Computed values

Q: What does r2SCAN-D4/SMD//B3LYP-D4 give for the aqueous-phase reaction of F⁻/NH4⁺ with the low-k OSG model cluster Si(CH3)2(OH)–OSiH3 that breaks the Si–O bond (3 more waters included explicitly, 1 mol dm⁻³ etchant with its components already associated, proceeds associatively) (remark: this method missed its lab check; the change with temperature is unreliable)?
A: The base-10 logarithm of the per-bond Eyring rate in s⁻¹ at 80 °C and a pre-associated etchant concentration of 1 mol L⁻¹ is 0.6.

Q: What does LC-ωPBE-D3(BJ)/SMD//B3LYP-D4 give for the aqueous cleavage of the Si-H bond of Si(OH)-H on an edge of a ten-atom cage cut from silicon and capped with H, as on a (100) face (a cluster model of silicon) by acid hydrolysis with H3O⁺ (3 additional explicit water molecules, 1 M etchant, direct pathway without adduct formation) (remark: this method missed its lab check; the change with temperature is unreliable; probably too high, as the hydronium must stay beside the bond)?
A: The per-bond log10 TST rate (rate in s⁻¹) for 1 M etchant at T = 80 °C is -5.7 and the per-bond log10 TST rate (rate in s⁻¹) for 1 M etchant at T = 160 °C is -4.0.

Task: estimate the LC-ωPBE-D3(BJ)/SMD//B3LYP-D4 result for the aqueous cleavage of the Ge-O bond of Ge(GeH3)2(OH)-OGeH3 (a cluster model of germanium's native oxide) by H2O2 (keeping its O-O bond) (microsolvated by 3 extra waters, 1 mol/L etchant, associative route) (remark: this method missed its lab check; the change with temperature is unreliable).
Answer: per-bond log10 TST rate (rate in s⁻¹) for 1 M etchant at T = 80 °C -2.5

Task: estimate the r2SCAN-D4/SMD//B3LYP-D4 result for the aqueous cleavage of the Si-Cl bond of Si(SiH3)3-Cl (a cluster model of silicon after a halogen's etch) by acid hydrolysis with H3O⁺ (no further explicit waters, etchant at 1 mol/L, direct path with no adduct) (remark: this method missed its lab check; the change with temperature is unreliable; with so few waters the barrier may be far off).
Answer: per-bond log10 TST rate (rate in s⁻¹) for 1 M etchant at T = 80 °C -15.4 and per-bond log10 TST rate (rate in s⁻¹) for 1 M etchant at T = 160 °C -11.2

Q: What does r2SCAN-D4/SMD//B3LYP-D4 give for HF2⁻-mediated Ge–O cleavage of Ge(OH)3-OSiH3, a cluster model of oxidized SiGe, in aqueous solution (microsolvated by 4 extra waters, 1 mol/L etchant, associative route) (remark: this method missed its lab check; the change with temperature is unreliable)?
A: The per-bond log10 TST rate (rate in s⁻¹) for 1 M etchant at T = 80 °C is 6.7.

Task: estimate the PBE0-D3(BJ)/SMD//B3LYP-D4 result for the Si–Cl bond-breaking reaction in water between HF and the Si(SiH3)3–Cl cluster model of halogen-etched Si (microsolvated by 6 extra waters, 1 mol/L etchant, associative route) (remark: this method missed its lab check; the change with temperature is unreliable; rough, as its top isn't a saddle).
Answer: per-bond log10 TST rate (rate in s⁻¹) for 1 M etchant at T = 80 °C 5.7

Task: estimate the LC-ωPBE-D3(BJ)/SMD//B3LYP-D4 result for Si-O bond breaking by HF2⁻(aq) in SiGe modeled as a Si(GeH3)3-OH cluster (microsolvated by 3 extra waters, 1 mol/L etchant, associative route) (remark: this method missed its lab check; the change with temperature is unreliable).
Answer: per-bond log10 TST rate (rate in s⁻¹) for 1 M etchant at T = 80 °C 3.5

Q: What does PBE0-D3(BJ)/SMD//B3LYP-D4 give for the aqueous cleavage of the Ge-Ge bond of Ge(OH)-Ge at a corner of a ten-atom cage cut from germanium and capped with H, as on a (111) face (a cluster model of germanium) by HF2⁻ (3 further explicit waters, etchant at 1 mol/L, associative path) (remark: this method missed its lab check; the change with temperature is unreliable; ωB97M-V's barriers for Ge and SiGe are far above those from measured etch rates)?
A: The per-bond log10 TST rate (rate in s⁻¹) for 1 M etchant at T = 80 °C is -8.6.